InPdHfMg (F4̄3m) / DFT-HSE06 / bulk modulus: 103 GPa